First-principles data

rev-vdW-DF2 gives the reaction Rh(EtCp)(cod)* + O* → Rh(cyclo[CCH2CH2CHCHCH2CH2CH])(EtCp)* + OH* on Rh(211) precovered with 7.9 O per nm² (1.78 nm² cell, cod: 1,5-cyclooctadiene) (remark: the barrier may be too high, as the path starts above the reactants' lowest state; the surface itself rearranges) a breaking C-H bond distance at the TS of 1.47 angstrom, a H-O bond length in the transition state (forming bond) of 1.25 angstrom, a magnitude of the TS imaginary frequency with the slab atoms held fixed of 1317 cm⁻¹, a Bader charge on the adsorbate in the transition state (net) of -0.21 e and a ZPE correction to the forward barrier of -0.15 eV.
TASK on r²SCAN geometries predicts that rutile GeO2 (P42/mnm) with Ti on 4.17% of the Ge sites (1.5×10²¹ cm⁻³) (periodic array of neutral dopants, at the undoped r2SCAN lattice, no spin-orbit coupling) (remark: not checked against measurements) has a band center of the lowest Ti d-derived CB state above the valence-band maximum of 3.73 eV, a bottom of the lowest-lying titanium d band within the conduction band, with respect to the VBM of 3.61 eV, an upper edge of the lowest Ti d-derived band in the conduction band, above the VBM of 3.84 eV, a filling of the lowest titanium d level in the conduction band of 0.0 % and a share on Ti of the lowest Ti d level in the conduction band of 86 %.